r²SCAN gives the (10-11) surface of hexagonal SrRh6As4 (strontium rhodium arsenide) (space group P-6m2, No. 187) a surface energy γ of 1.24 J/m^2.

r2SCAN+rVV10 gives the (103) surface of tetragonal Mg-Ni-In compound MgNiIn4 (space group I4/mcm, No. 140) (no spin) a surface energy γ of 0.83 J/m^2.